Within LAK on r2SCAN geometries, an O atom (bonded to 2 In, 1 Ga and 1 Zn; 3.24 Å from the defect) at an O vacancy (charge +2; the missing O was bonded to 2 In and 1 Ga; nearest metals In at 2.2 Å, Ga at 2.5 Å, Zn at 3.2 Å, Zn at 3.3 Å and In at 3.3 Å) in amorphous InGaZnO_x (In/Ga/Zn molar ratio 5/1/6) (remark: such values missed their lab check; a learned potential made the glass; includes a lasting rearrangement of the glass) is found to have a nuclear quadrupole coupling constant C_Q of ¹⁷O of 3.67 MHz. Within r2SCAN with semicore states, an O atom (bonded to 2 Ga and 2 Zn at 1.90 to 2.18 Å) in InGaZnO4 (amorphous, low density, 5.53 g/cm³) (undefected host, quenched structure no. 2) (remark: such values missed their lab check; a learned potential made the glass) is found to have a nuclear quadrupole coupling constant C_Q of ¹⁷O of -3.35 MHz. An O atom (bonded to 2 Ga and 1 Zn; 2.84 Å from the defect) at an O vacancy holding one H (charge -1; as H on metal; the missing O was bonded to 3 Ga; nearest metals Ga at 1.6 Å, Ga at 1.8 Å, Ga at 2.1 Å, Ga at 3.4 Å and Ga at 3.6 Å) in amorphous InGaZnO_x (In/Ga/Zn molar ratio 1/3/2) was studied in HSE06 on r2SCAN geometries (remark: such values missed their lab check; a learned potential made the glass; metals trap two of the electrons, and in HSE06 such forms are almost never as stable as charge +1), where its nuclear quadrupole coupling constant C_Q of ¹⁷O equals 5.19 MHz. Within DFT (r2SCAN), an O atom (bonded to 4 In; 3.63 Å from the defect) at an O vacancy holding two H (charge +2; as one H on metal and a hydroxyl; the missing O was bonded to 4 In; nearest metals In at 2.0 Å, In at 2.3 Å, In at 2.4 Å, In at 3.0 Å and In at 3.7 Å) in non-crystalline In2O3 (remark: such values missed their lab check; a learned potential made the glass) is found to have a nuclear quadrupole coupling constant C_Q of ¹⁷O of 1.62 MHz and an EFG asymmetry parameter η of 0.31. Within HSE06 on r2SCAN geometries, an O atom (bonded to 3 In and 1 Zn; 2.84 Å from the defect) at an O vacancy (charge +2; the missing O was bonded to 2 In and 1 Zn; nearest metals Zn at 2.0 Å, In at 2.4 Å, In at 2.6 Å, In at 3.1 Å and Zn at 3.1 Å) in amorphous In-Ga-Zn oxide (In:Ga:Zn = 4:2:3) (remark: such values missed their lab check; a learned potential made the glass; the sign means little, as η is near 1) is found to have a nuclear quadrupole coupling constant C_Q of ¹⁷O of 1.90 MHz. An O atom (bonded to 2 In and 2 Ga; to 2 In and 1 Ga without the defect; 3.16 Å from the defect) at an O vacancy holding two H (charge +2; as one H on metal and a hydroxyl; the missing O was bonded to 3 Ga; nearest metals Ga at 1.8 Å, Ga at 2.4 Å, Ga at 2.8 Å, Ga at 2.9 Å and Ga at 3.1 Å) in amorphous In-Ga-Zn oxide (In:Ga:Zn = 1:4:1) was studied in HSE06 on r2SCAN geometries (remark: such values missed their lab check; a learned potential made the glass), where its nuclear quadrupole coupling constant C_Q of ¹⁷O equals 4.48 MHz. An O atom (bonded to 2 In and 1 Ga at 1.85 to 2.26 Å) in amorphous InGaZnO_x (In/Ga/Zn molar ratio 2/2/1) (undefected host, quenched structure no. 4) was studied in LAK on r2SCAN geometries (remark: such values missed their lab check; a learned potential made the glass), where its nuclear quadrupole coupling constant C_Q of ¹⁷O equals 4.65 MHz. Within HSE06 on r2SCAN geometries, an O atom (bonded to 3 In and 1 Ga; 3.32 Å from the defect) at interstitial H (charge +1; as a hydroxyl; nearest metals In at 2.6 Å, In at 2.6 Å, In at 2.7 Å, Ga at 2.8 Å and Ga at 2.9 Å) in amorphous InGaZnO_x (In/Ga/Zn molar ratio 3/1/2) (remark: such values missed their lab check; a learned potential made the glass) is found to have a nuclear quadrupole coupling constant C_Q of ¹⁷O of 2.65 MHz. Within HSE06 on r2SCAN geometries, an O atom (bonded to 3 In and 1 Zn at 1.95 to 2.26 Å) in amorphous InGaZnO_x (In/Ga/Zn molar ratio 4/1/1) (undefected host, quenched structure no. 3) (remark: such values missed their lab check; a learned potential made the glass) is found to have a nuclear quadrupole coupling constant C_Q of ¹⁷O of -1.95 MHz. An O atom (bonded to 1 In and 3 Zn; 3.22 Å from the defect) at an O vacancy holding one H (charge -1; as H on metal; the missing O was bonded to 1 In, 1 Ga and 1 Zn; nearest metals Ga at 2.1 Å, Zn at 2.3 Å, Zn at 3.1 Å, In at 3.4 Å and Zn at 3.5 Å) in amorphous InGaZnO_x (In/Ga/Zn molar ratio 1/3/6) was studied in DFT (r2SCAN) (remark: such values missed their lab check; a learned potential made the glass; it may ionize in a larger cell; metals trap two of the electrons, and in HSE06 such forms are almost never as stable as charge +1), where its nuclear quadrupole coupling constant C_Q of ¹⁷O equals 2.64 MHz and its EFG asymmetry parameter η equals 0.46. An O atom (bonded to 2 In and 1 Ga at 1.91 to 2.19 Å) in a-InGaO (In:Ga = 2:1) (undefected host, quenched structure no. 1) was studied in r2SCAN with semicore states (remark: such values missed their lab check; a learned potential made the glass), where its nuclear quadrupole coupling constant C_Q of ¹⁷O equals 4.54 MHz. An O atom (bonded to 2 In and 2 Ga; 3.68 Å from the defect) at an O vacancy (charge +2; the missing O was bonded to 2 In and 1 Ga; nearest metals Ga at 2.1 Å, In at 2.4 Å, In at 2.7 Å, Ga at 3.0 Å and Ga at 3.4 Å) in a-InGaO (In:Ga = 1:2) was studied in LAK on r2SCAN geometries (remark: such values missed their lab check; a learned potential made the glass), where its nuclear quadrupole coupling constant C_Q of ¹⁷O equals 2.50 MHz. An O atom (bonded to 2 In, 1 Ga and 1 Zn; to 1 In, 1 Ga and 1 Zn without the defect; 2.77 Å from the defect) at an O vacancy (charge +2; the missing O was bonded to 1 In and 2 Ga; nearest metals Ga at 2.3 Å, In at 2.5 Å, Ga at 2.6 Å, In at 3.1 Å and In at 3.6 Å) in amorphous InGaZnO_x (In/Ga/Zn molar ratio 2/1/1) was studied in HSE06 on r2SCAN geometries (remark: such values missed their lab check; a learned potential made the glass), where its nuclear quadrupole coupling constant C_Q of ¹⁷O equals 3.10 MHz. Within LAK on r2SCAN geometries, an O atom (bonded to 3 Ga; 3.48 Å from the defect) at interstitial H (charge +1; as a hydroxyl; nearest metals Ga at 2.5 Å, Ga at 2.6 Å, Ga at 2.9 Å, Ga at 3.0 Å and Ga at 3.3 Å) in non-crystalline Ga2O3 (remark: such values missed their lab check; a learned potential made the glass) is found to have a nuclear quadrupole coupling constant C_Q of ¹⁷O of 5.99 MHz. An O atom (bonded to 2 In, 1 Ga and 1 Zn at 1.98 to 2.20 Å) in amorphous InGaZnO_x (In/Ga/Zn molar ratio 3/1/1) (undefected host, quenched structure no. 1) was studied in DFT (r2SCAN) (remark: such values missed their lab check; a learned potential made the glass), where its nuclear quadrupole coupling constant C_Q of ¹⁷O equals -1.61 MHz and its EFG asymmetry parameter η equals 0.88. An O atom (bonded to 2 In and 2 Zn at 1.94 to 2.27 Å) in a-InZnO (In:Zn = 2:1) (undefected host, quenched structure no. 1) was studied in r2SCAN with semicore states (remark: such values missed their lab check; a learned potential made the glass), where its nuclear quadrupole coupling constant C_Q of ¹⁷O equals -0.83 MHz.